Simulation summary

When trigonal CeMgInBr6 [P-31c] is calculated with r2SCAN+U, the net moment is 0.11 μB per atom.

We ran r²SCAN on tetragonal Ca4LaAu5 [P4/mmm] and found that its shear modulus is 21.7 GPa, its Young's modulus is 57.8 GPa, its Poisson ratio is 0.33, its density is 8.82 g/cm³, its hydrostatic bulk modulus is 56.8 GPa and its universal anisotropy index is 0.07.

When K2CuRhCl6 [Fm-3m] is calculated with r²SCAN, the volume is 22.6 Å³ per atom.

We ran r2SCAN+rVV10 on DyPSe4 [P-1] and found that its nearest neighbours (P–Se) is 2.16 Å and its nearest neighbours (Dy–Se) is 2.83 Å.

We ran r²SCAN on rhombohedral PtBi2S [R-3m] and found that its interband ε2 (3 eV) is 17 and its interband ε2 (5 eV) is 4.0.

We ran r2SCAN+rVV10 on orthorhombic KYZnTe3 [Cmcm] and found that its distance to the next valence band is 0.09 eV.

We ran r2SCAN+rVV10 on Ba2EuCl7 [P21/c] and found that its gap slope with pressure is 7.2 meV/GPa, its computed gap slope with log volume is -0.23 eV, its computed least direct gap slope with log volume is -0.32 eV, its log moment slope with log volume is 0.05 and its hydrostatic bulk modulus is 32.6 GPa.

We ran r²SCAN on tetragonal HfNi4B4 [P42/nmc] and found that its absorption of a small sphere in water (400 to 700 nm) is 19 μm²/μm³ and its absorption of a small sphere in water (700 to 1350 nm) is 5.9 μm²/μm³.

We ran r²SCAN on tetragonal Sr4InO5 [I4] and found that its states at the Fermi level is 0.14 per eV per atom.

When orthorhombic Sc2PaIO8 [Cmmm] is calculated with r2SCAN shifted to the HSE06 gap + spin-orbit coupling, the refractive index at 589 nm (along a) is 2.44, the refractive index at 589 nm (along b) is 2.22 and the refractive index at 589 nm (along c) is 2.46.

We ran r2SCAN+rVV10 on monoclinic ZrTa2Se6 [C2/m] and found that its electrons per atom (filled shells, Zr 4d) is 2.8, its electrons per atom (filled shells, Ta 5d) is 3.8, its electrons per atom (filled shells, Se 4p) is 4.4 and its band centre from the Fermi level (filled shells, Se 4p) is -3.59 eV.

When monoclinic CaLaCuGaO5 [Cm] is calculated with r2SCAN+U, the computed least direct gap is 1.98 eV.

When monoclinic Ca2AsPO7 [Cm] is calculated with r²SCAN, the electrons per atom (filled shells, As 4s) is 0.5, the band centre from the valence band top (filled shells, As 4s) is -8.43 eV, the electrons per atom (filled shells, As 4p) is 1.2, the band centre from the valence band top (filled shells, As 4p) is -4.73 eV, the electrons per atom (filled shells, P 3p) is 1.1 and the band centre from the valence band top (filled shells, P 3p) is -4.67 eV.

When TlPF6 [R-3m] is calculated with r²SCAN, the electron density of states mass is 0.89 m_e, the effective density of conduction states at 300 K is 2.1e+19 per cm³, the distance to the next conduction band is 1.86 eV, the hole mass is 1.9 m_e, the hole density of states mass is 4.3 m_e and the effective density of valence states at 300 K is 2.2e+20 per cm³.

When SrNi5Ge2 [Immm] is calculated with r²SCAN, the colour CIELAB (L*) is 81, the colour CIELAB (a*) is 0.00, the colour CIELAB (b*) is 7 and the colour CIELAB (C*) is 7.

We ran r2SCAN+U on triclinic BaCuZn2F8 [P-1] and found that its mean Bader basin volume (Ba) is 25.1 Å³, its mean Bader basin volume (Cu) is 9.2 Å³, its mean Bader basin volume (Zn) is 10.3 Å³ and its mean Bader basin volume (F) is 14.6 Å³.

We ran r²SCAN on tetragonal Zr2Ru3Al [P4/mmm] and found that its electrons per atom (filled shells, Zr 4d) is 2.9, its band centre from the Fermi level (filled shells, Zr 4d) is -2.63 eV, its electrons per atom (filled shells, Ru 4d) is 7.4, its band centre from the Fermi level (filled shells, Ru 4d) is -2.27 eV, its electrons per atom (filled shells, Al 3p) is 2.0 and its band centre from the Fermi level (filled shells, Al 3p) is -3.41 eV.

We ran r2SCAN+rVV10 on SrPtBi2 [Cmmm] and found that its computed band gap is 0.00 eV.

When MgNbIrZn [F-43m] is calculated with r²SCAN, the electrons per atom (filled shells, Nb 4d) is 4.8, the band centre from the valence band top (filled shells, Nb 4d) is -2.47 eV, the electrons per atom (filled shells, Ir 5d) is 8.2, the band centre from the valence band top (filled shells, Ir 5d) is -3.12 eV, the electrons per atom (filled shells, Zn 3d) is 10 and the band centre from the valence band top (filled shells, Zn 3d) is -7.55 eV.

We ran r²SCAN on monoclinic Ca2Au7Ge2 [C2/m] and found that its reflectance (450 nm) is 58 %, its reflectance (550 nm) is 64 %, its reflectance (633 nm) is 66 % and its reflectance (650 nm) is 67 %.

We ran r²SCAN on monoclinic La2FeN3 [C2/c] and found that its hole mass (at 6° from the normal to the ab plane) is 1.8 m_e, its hole mass (at 6° from a) is 3.0 m_e and its hole mass (along b) is 15 m_e.

When La2YIn3 [P4/mmm] is calculated with r²SCAN, the energy of formation is -0.64 eV per atom.

When recoil-free γ-ray resonance absorption by europium-151 in triclinic BaSrEuBiO6 [P-1] is calculated with r²SCAN, the mean isomer shift against EuF3 is 2.6 mm/s.

When CaMg8Ag4 [I4/mmm] is calculated with r²SCAN, the field gradient Vzz (Ca) is -0.38 ×10²¹ V/m², the field gradient's asymmetry (Ca) is 0.00, the quadrupole coupling size (Ca) is 0.373 MHz, the highest NQR line (Ca) is 0.080 MHz, the field gradient Vzz (Ag) is -4.42 ×10²¹ V/m² and the field gradient's asymmetry (Ag) is 0.56.

We ran HSE06 on KAlSi3O8 [P-1] and found that its computed band gap is 6.83 eV.

When the 119Sn Mössbauer spectrum of BaSn2O3 [Pnn2] is calculated with r²SCAN, the mean isomer shift against CaSnO3 or SnO2 is 2.22 mm/s.

When tetragonal La2Rh4Ge3Sb [P-4m2] is calculated with r²SCAN, the width of hyperbolic range is 0.00 eV and the mean interband ε2 from 800 to 2500 nm is 35.

When tetragonal Sr2Ag2Au4Al [I4/mmm] is calculated with r²SCAN, the resistivity times mean free path along worst axis is 15.7 ×10⁻¹⁶ Ω m².

When trigonal K2LiIrH6 [P-3m1] is calculated with r²SCAN, the field gradient Vzz (K) is 2.65 ×10²¹ V/m², the field gradient's asymmetry (K) is 0.00, the quadrupole coupling size (K) is 3.87 MHz, the highest NQR line (K) is 1.94 MHz, the field gradient Vzz (Li) is -0.32 ×10²¹ V/m² and the field gradient's asymmetry (Li) is 0.00.

We ran r²SCAN on rhombohedral YSc2ZrN4 [R3m] and found that its states at the Fermi level is 0.15 per eV per atom.

We ran r²SCAN on Ti2NiSi2 [C2/m] and found that its plasma frequency is 2.35 eV, its rms Fermi velocity is 2.04 ×10⁵ m/s, its resistivity times mean free path is 20.4 ×10⁻¹⁶ Ω m², its lowest plasma frequency is 2.13 eV, its highest plasma frequency is 2.62 eV and its resistivity times mean free path along best axis is 17.4 ×10⁻¹⁶ Ω m².

When tetragonal Cr2NiRu [P4/mmm] is calculated with r²SCAN, the wavelength (dip in reflectance) is 680 nm and the reflectance (dip in reflectance) is 59 %.